At the r²SCAN level, CsBi(SeO4)2 [P-3] shows a density of 4.54 g/cm³, an energy above competing phases of 5 meV/atom and a cohesive energy of 3.67 eV/atom.

According to r²SCAN, disodium disilicate [Ccc2] has a density of 2.45 g/cm³, an energy above competing phases of 17 meV/atom and a cohesive energy of 5.57 eV/atom. When Na2Si2O5 (natrosilite (β), P21/c) is measured, the density is 2.51 g/cm³ (calculated from X-ray cell).

At the r2SCAN+U level, NaTiV2O6 [C2/m] shows a density of 3.96 g/cm³ and an energy above competing phases of 34 meV/atom.

At the r2SCAN+rVV10 level, YCoGeH2 [P-6m2] shows a density of 6.37 g/cm³, an energy above competing phases of 41 meV/atom, a cohesive energy of 4.17 eV/atom and a states at Fermi level of 0.45 per eV per atom.

At the r2SCAN+U level, FeVO3 [R3c] shows a density of 5.06 g/cm³.

According to r2SCAN+D4, P2S18 [P-1] has a density of 2.00 g/cm³ and an energy above competing phases of 43 meV/atom.

According to r²SCAN, BaAuSn [Pnma] has a density of 8.69 g/cm³, an energy above competing phases of 59 meV/atom, a cohesive energy of 3.65 eV/atom and a states at Fermi level of 0.73 per eV per atom.

According to r²SCAN, KLiFe2O4 [P6322] has a density of 2.99 g/cm³, an energy above competing phases of 21 meV/atom and a cohesive energy of 4.74 eV/atom.